First-principles data

Mo(CH<sub>2</sub>CHCHCH<sub>2</sub>)<sub>3</sub> on CO-precovered Mo(110) (9.1 CO/nm²), supercell area of 1.75 nm² / optB88-vdW//rev-vdW-DF2 (remark: the same calculation in rev-vdW-DF2 missed its lab check on clean surfaces; the program warned about an electronic state; includes a transfer of charge that depends on the cell, and is probably overstated; an adsorbed state may be short-lived; it binds differently on the clean surface) / change in adsorbate binding energy from the clean surface (positive = weakened, negative = strengthened): 4.75 eV